{"compound": "ScMnNiSi2", "space_group": "I-4m2", "method": "r²SCAN", "field gradient Vzz (Si) [×10²¹ V/m²]": -1.67, "field gradient's asymmetry (Si)": 0.23}
{"compound": "NH₄VO₂(SO₄)·3H₂O", "space_group": "P2₁", "method": "r²SCAN+rVV10", "volume [Å³/atom]": 8.5}
{"compound": "Sc₆Si₅", "space_group": "Ibam", "method": "r²SCAN", "states at the Fermi level per eV per atom of its element (Sc 3d)": 0.67, "states at the Fermi level per eV per atom of its element (Si 3p)": 0.22}
{"compound": "AsBaBiCdSr", "space_group": "Cmc2₁", "method": "r²SCAN+rVV10", "gap slope with pressure [meV/GPa]": 53.7, "calculated gap slope with log volume [eV]": -1.95, "calculated least direct gap slope with log volume [eV]": -1.95, "hydrostatic bulk modulus [GPa]": 36.3}